Calculated properties

Within HSE06, Ca3CdO2S2 (space group Pmm2) is found to have an average nearest-neighbor distance for cadmium atoms of 2.244 angstrom.